DFT results

transition state of the gas-phase ligand exchange Ir(acac)(cod) + AlCl3 → Ir(cod)Cl + Al(acac)Cl2, singlet path, step 2 of 2; acac: acetylacetonate, cod: 1,5-cyclooctadiene by ωB97X-D3(BJ) -> Al-O bond distance (bond that forms during the reaction) 1.86 Å, aluminum-oxygen bond order from Mayer analysis for the bond that the reaction forms 1.27